{"compound": "gaseous SnH3(CF3)", "system": "name: trihydrido(trifluoromethyl)tin", "method": "ωB97X-D3(BJ)", "r(Sn-H) (center to ligand) [Å]": 1.694, "internuclear separation R(Sn–C) [Å]": 2.191, "C-Sn-H bond angle [degrees]": 107, "angle subtended at Sn by two H atoms [degrees]": 112}
{"compound": "gaseous SnH2(NH2)2⁺", "system": "doublet, cation of: diamidodihydridotin", "method": "ωB97X-D3(BJ)", "r(Sn-H) (center to ligand) [Å]": 1.672, "r(Sn-N) (center to ligand) [Å]": 2.048, "angle subtended at Sn by two H atoms [degrees]": 127, "H-Sn-N bond angle [degrees]": 110, "angle subtended at Sn by two N atoms [degrees]": 80}
{"compound": "gaseous SnH2(NHMe2)⁺", "system": "doublet, cation of: (dimethylamine)dihydridotin", "method": "ωB97X-D3(BJ)", "r(Sn-H) (center to ligand) [Å]": 1.707, "internuclear separation R(Sn–N) [Å]": 2.211, "angle subtended at Sn by two H atoms [degrees]": 117, "H-Sn-N bond angle (min.) [degrees]": 97, "largest H–Sn–N bond angle [degrees]": 99}
{"compound": "bimolecular gas-phase exchange SnCl2 + Si2H6 → SnHCl + SiH3SiH2Cl", "method": "ωB97X-D3(BJ)", "length of the new tin–hydrogen bond in the first reaction product [Å]": 1.77, "Mayer bond order of the new Sn-H bond in the first product": 0.96, "q_Hirshfeld(Sn) in product 1 [e]": 0.39, "distance between the newly bonded Si and Cl atoms in the second product [Å]": 2.06, "BO_Mayer(Si–Cl) of the new bond in product 2": 1.11, "Hirshfeld charge q(Si) at the reaction site of product 2 [e]": 0.25}
{"compound": "gaseous SnH2(OH)⁻", "system": "singlet, anion of: dihydrido(hydroxo)tin", "method": "ωB97X-D3(BJ)", "r(Sn-H) (center to ligand) [Å]": 1.812, "internuclear separation R(Sn–O) [Å]": 2.080, "angle subtended at Sn by two H atoms [degrees]": 91, "H-Sn-O bond angle (min.) [degrees]": 95, "largest H–Sn–O bond angle [degrees]": 96}
{"compound": "gaseous SnH3(SMe)", "system": "name: trihydrido(methanethiolato)tin", "method": "ωB97X-D3(BJ)", "r(Sn-H) (center to ligand) [Å]": 1.696, "internuclear separation R(Sn–S) [Å]": 2.374, "min ∠H-Sn-H [degrees]": 109, "largest H–Sn–H bond angle [degrees]": 111, "H-Sn-S bond angle (min.) [degrees]": 108, "largest H–Sn–S bond angle [degrees]": 109}
{"compound": "gaseous SnHCl⁺", "system": "doublet, rearranged, cation of: chlorohydridotin", "method": "ωB97X-D3(BJ)", "internuclear separation R(Sn–H) [Å]": 3.247, "internuclear separation R(Sn–Cl) [Å]": 2.700, "Cl-Sn-H bond angle [degrees]": 23}